DFT (r2SCAN) gives the (110) Au₄Nb surface in #87 (13.5 Å thin film) a surface energy of 1.14 J/m². BEEF-vdW predicts that the (110) surface of Ni2AuCu in P4mm (5.7 Å film) (remark: doubtful: it includes the strain energy of another functional's geometry) has a surface energy of 1.42 J/m². hybrid DFT (HSE06) predicts that the (100) surface of Cu2NiAsS4 in I-42m (5.2 Å film) (remark: doubtful: it includes the strain energy of another functional's geometry) has a surface energy of 0.29 J/m². r²SCAN+SOC predicts that the (010) Ag₅Se₆Sn surface in #12 (17.3 Å thin film) (remark: doubtful: it includes the strain energy of another functional's geometry) has a surface energy of 0.49 J/m². optB88-vdW predicts that the (100) Ir₂La₂P₃Pt₂ surface in #119 (8.2 Å thin film) (remark: doubtful: it includes the strain energy of another functional's geometry) has a surface energy of 1.61 J/m². MACE-MPA-0 (machine-learned potential) predicts that the (100) Co₃GeNiSi surface in #31 (5.5 Å thin film) has a surface energy of 2.03 J/m². HISS predicts that the (110) surface of Ti13Ni2 in P-1 (8.3 Å film) (remark: doubtful: it includes the strain energy of another functional's geometry) has a surface energy of 2.38 J/m². r²SCAN+SOC predicts that the (010) PtSbSe surface in #31 (5.2 Å thin film) (remark: doubtful: it includes the strain energy of another functional's geometry) has a surface energy of 1.30 J/m².